Computed values

| Formula | Case | Functional | Remark | Lower bound on the uptake rate on Ru(0001) relative to that on SiO₂ at 150 °C, as log10 | Upper bound for the uptake rate on Ru(0001) relative to that on SiO₂, as log10, at 150 °C |
|---|---|---|---|---|---|
| pair of bare Ru(0001) and, as its reference, amorphous SiO₂ with 4.1 OH/nm² | initial uptake of (ethylcyclopentadienyl)(pyrrolyl)ruthenium after the inhibitor aniline (100 Pa; a layer with a one-molecule gap in each cell wherever it stays), at 10 Pa precursor | transition-state theory on rev-vdW-DF2//r2SCAN+rVV10 (no better than guessing on published processes) | this method missed its lab check on sticking probabilities; first steps on ideal surfaces, not a film's selectivity; one patch of a glass that a learned potential made; the limits are for a further step that takes 1 s or no time; the slab has a lower form; this approach missed its lab check on selectivity; uptake on Ru(0001) may be too high; uptake on SiO2 is rough | 0.0 | 6.9 |